Calculated properties

At the r2SCAN+U level, KCrO2 (space group P63/mmc) shows a volumetric mass density of 4.27 g/cm^3 and an energy relative to the most stable decomposition products of -68 meV atom⁻¹.

At the PBE level, A15 AuNb3 shows a volumetric mass density of 11.00 g/cm^3, an energy relative to the most stable decomposition products of -2 meV atom⁻¹, a cohesive energy (E_coh) of 6.11 eV/atom and a DOS(E_F) of 1.76 per eV per atom.

According to r²SCAN, Na2Si2S5 (space group Cmcm) has a volumetric mass density of 2.06 g/cm^3, an energy relative to the most stable decomposition products of -17 meV atom⁻¹ and a cohesive energy (E_coh) of 3.98 eV/atom. Experiment gives Na2Si2S5 (orthorhombic) a density of 2.09 g/cm³ (experimental density).

According to r²SCAN, gadolinium diboride (GdB2) (space group Fd-3m) has a volumetric mass density of 8.26 g/cm^3, a cohesive energy (E_coh) of 4.93 eV/atom and a DOS(E_F) of 0.36 per eV per atom. Measurements on GdB2 (hexagonal, P6/mmm) find a density of 7.92 g/cm³ (theoretical density).